1. 4H-SiC, interstitial Mo atom (Mo_i), net spin 1 μB at charge +1 and 0 μB at charge 0: HISS mass-weighted displacement ΔQ between the charge states (+1/0) 1.11 amu^½ Å, largest displacement of an atom between the charge states (+1/0) 0.08 Å
2. beta-Si3N4, Ge atom occupying a N lattice site (Ge_N), on the N site with 3 Si neighbours at a mean 1.74 Å, net spin 1 μB at charge -2 and 0 μB at charge -3: DD-r²SCAN (remark: it has rearranged away from the named sites; one charge is never the lowest (negative U)) mass-weighted displacement ΔQ between the charge states (-2/-3) 2.02 amu^½ Å, largest displacement of an atom between the charge states (-2/-3) 0.19 Å
3. hexagonal GaN, N vacancy (V_N), net spin 1 μB at charge +2 and 0 μB at charge +1: HISS (remark: one charge is never the lowest (negative U)) mass-weighted displacement ΔQ between the charge states (+2/+1) 3.56 amu^½ Å, largest displacement of an atom between the charge states (+2/+1) 0.22 Å
4. alpha-quartz SiO2 in P3221, Hf on Si's site next to a vacancy of O, net spin 0 μB at charge +2 and 1 μB at charge +1, in a metastable form at charge +1: DD-r²SCAN (remark: it has rearranged away from the named sites; one charge is never the lowest (negative U); an unsure charge correction) mass-weighted displacement ΔQ between the charge states (+2/+1) 24.18 amu^½ Å, largest displacement of an atom between the charge states (+2/+1) 1.72 Å